formula  space group  method  result
OsTb3O7  Cmcm  r2SCAN  sizes of spin moments without 4f moments (with spin-orbit coupling, Os) 1.26 μB
PuTmK2O6  Fm-3m  r2SCAN  sizes of spin moments without 4f moments (with spin-orbit coupling, Pu) 1.09 μB
UTb2K2S6  C2/m  r²SCAN+rVV10  sizes of spin moments without 4f moments (with spin-orbit coupling, U) 1.80 μB
HoCoSn  Pnma  r2SCAN  sizes of spin moments without 4f moments (with spin-orbit coupling, Co) 1.60 μB